Simulation summary

r²SCAN run on Ba5Mn5O13 [P4/m, #83], with the lattice vectors of Sr5Mn5O13 finished: density of states within about 0.4 eV of the Fermi level = 0.081 states/eV per atom, spin polarisation near the Fermi level = 99.99 %, largest spin moment on one atom = 3.240 μB
BEEF-vdW run on MnFe8Pd2Ni [Pmm2, #25] (remark: doubtful) finished: density of states within about 0.4 eV of the Fermi level = 1.049 states/eV per atom, spin polarisation near the Fermi level = -32.87 %, largest spin moment on one atom = 2.812 μB
AM05 run on LaAu7O12 [Im-3, #204] finished: density of states within about 0.4 eV of the Fermi level = 0.313 states/eV per atom
HISS run on Ca3Ni7SiGe [R-3m, #166], R-3m ordering, 0% unlike pairs finished: density of states within about 0.4 eV of the Fermi level = 0.334 states/eV per atom
GGA-PBEsol run on ScVTa2O8 [P2, #3], biaxial ε_∥ = -1.5%, (001) plane finished: density of states within about 0.4 eV of the Fermi level = 0.300 states/eV per atom, spin polarisation near the Fermi level = 99.93 %, largest spin moment on one atom = 1.730 μB, energy relative to the unstrained cell = 5.707 meV/atom, mean in-plane stress, positive in tension = -5.219 GPa
GGA-PBEsol run on HfTa2W8 [C2/m, #12], +1.5% uniaxial deformation along [001], cell otherwise fixed finished: density of states within about 0.4 eV of the Fermi level = 0.518 states/eV per atom, energy relative to the unstrained cell = 4.497 meV/atom, uniaxial stress, positive in tension = 5.875 GPa
GGA-PBEsol run on Mn3AuN [P-4m2], -3% biaxial strain in the (110) plane finished: density of states within about 0.4 eV of the Fermi level = 0.838 states/eV per atom, largest spin moment on one atom = 2.822 μB, energy relative to the unstrained cell = 19.14 meV/atom, mean in-plane stress, positive in tension = -9.300 GPa
LDA run on Fe2Ru9Cu [P4/mmm, #123], with the lattice vectors of Fe2Ni9Cu finished: density of states within about 0.4 eV of the Fermi level = 0.893 states/eV per atom
r²SCAN run on Sn2CrTe2F2 [P-4m2], +1.5% biaxial strain in the (001) plane (remark: not the ground state) finished: density of states within about 0.4 eV of the Fermi level = 0.477 states/eV per atom, largest spin moment on one atom = 3.821 μB, energy relative to the unstrained cell = 2.263 meV/atom, mean in-plane stress, positive in tension = 0.983 GPa
r²SCAN run on Ag9Zn2 [C2/m, #12] finished: density of states within about 0.4 eV of the Fermi level = 0.259 states/eV per atom
r²SCAN run on Ba2Au6MgTl5 [Pm, #6] finished: density of states within about 0.4 eV of the Fermi level = 0.398 states/eV per atom
HSE run on YTiAu6 [P1] finished: density of states within about 0.4 eV of the Fermi level = 0.388 states/eV per atom
optPBE-vdW run on Nb3Si5C8 [P3m1, #156], under an applied pressure of 6 GPa finished: density of states within about 0.4 eV of the Fermi level = 0.366 states/eV per atom
r²SCAN run on TiWCo9Cu [R3m, #160], under uniaxial strain of +0.75% in the [1-100] direction (remark: doubtful) finished: density of states within about 0.4 eV of the Fermi level = 0.805 states/eV per atom, spin polarisation near the Fermi level = -63.72 %, largest spin moment on one atom = 1.653 μB, energy relative to the unstrained cell = 0.426 meV/atom, uniaxial stress, positive in tension = 1.525 GPa
MS-PBEl run on MnFePtPd [Imm2, #44] finished: density of states within about 0.4 eV of the Fermi level = 0.706 states/eV per atom, largest spin moment on one atom = 3.841 μB
HISS run on Hf3MnPd12 [P4/mmm, #123], sheared by +1.5% between the [001] and [110] axes finished: density of states within about 0.4 eV of the Fermi level = 0.169 states/eV per atom, spin polarisation near the Fermi level = 0.64 %
GGA-PBEsol run on Cu2HgGeSe2Te2 [Fmm2, #42] finished: density of states within about 0.4 eV of the Fermi level = 0.168 states/eV per atom
GGA-PBEsol run on Hf2FeCo3 [P63/mmc, #194] finished: density of states within about 0.4 eV of the Fermi level = 1.230 states/eV per atom, spin polarisation near the Fermi level = -12.86 %, largest spin moment on one atom = 1.236 μB
HSE12 run on Mo2NbSnS8 [Amm2, #38], under uniaxial strain of -2.4% in the [001] direction finished: density of states within about 0.4 eV of the Fermi level = 0.200 states/eV per atom
vdW-DF-C09 run on NiAgB2Cl8 [P-3m1, #164] (remark: doubtful: the average over energy may be far from the value at the Fermi level itself, and can even change the other way) finished: density of states within about 0.4 eV of the Fermi level = 0.268 states/eV per atom
optB88-vdW run on La2IrO5 [I4/m], +1.6% biaxial strain in the (100) plane finished: density of states within about 0.4 eV of the Fermi level = 0.629 states/eV per atom
GGA-PBEsol run on HfZrTi2Cu4Si8 [I4mm] finished: density of states within about 0.4 eV of the Fermi level = 0.399 states/eV per atom
r²SCAN run on Al5Te6 [C2/m, #12], with the lattice vectors of In5Te6 finished: density of states within about 0.4 eV of the Fermi level = 0.300 states/eV per atom
optB88-vdW run on CrIr2Ni9 [P4/mmm] finished: density of states within about 0.4 eV of the Fermi level = 1.682 states/eV per atom, spin polarisation near the Fermi level = 13.58 %, largest spin moment on one atom = 2.267 μB
OFR2 run on Hg2Sn4Se5Te [P3m1] finished: density of states within about 0.4 eV of the Fermi level = 0.362 states/eV per atom
r²SCAN run on Pb7HgSe7Te [P3m1, #156] finished: density of states within about 0.4 eV of the Fermi level = 0.084 states/eV per atom
r²SCAN run on ZrCo6Ge4Si2 [P-6m2, #187], biaxial ε_∥ = +1%, (0001) plane finished: density of states within about 0.4 eV of the Fermi level = 0.569 states/eV per atom, energy relative to the unstrained cell = 2.644 meV/atom, mean in-plane stress, positive in tension = 3.454 GPa
r²SCAN run on BaCaMnCoO5 [I4/mmm], +2% uniaxial strain along [001], other dimensions held finished: density of states within about 0.4 eV of the Fermi level = 0.216 states/eV per atom, spin polarisation near the Fermi level = -59.56 %, largest spin moment on one atom = 3.353 μB, energy relative to the unstrained cell = 1.525 meV/atom, uniaxial stress, positive in tension = 2.694 GPa
r2SCAN+D3(BJ) run on Pd3TaTeSe7 [Pm, #6] finished: density of states within about 0.4 eV of the Fermi level = 0.371 states/eV per atom
GGA-PBEsol run on CrBi4Te7 [C2/m, #12] finished: density of states within about 0.4 eV of the Fermi level = 0.279 states/eV per atom, spin polarisation near the Fermi level = 48.59 %, largest spin moment on one atom = 3.512 μB
GGA-PBEsol run on Co4CuSe8 [F-43m, #216], under uniaxial strain of +2.4% in the [001] direction finished: density of states within about 0.4 eV of the Fermi level = 0.554 states/eV per atom, energy relative to the unstrained cell = 1.759 meV/atom, uniaxial stress, positive in tension = 1.389 GPa
MS-PBEl run on magnetite (Fe3O4) [Fd-3m], +4.5% shear strain between [110] and [001] (remark: doubtful: the cells may be in different spin or electronic states, so their differences needn't come from the stated change) finished: density of states within about 0.4 eV of the Fermi level = 0.281 states/eV per atom, spin polarisation near the Fermi level = -90.32 %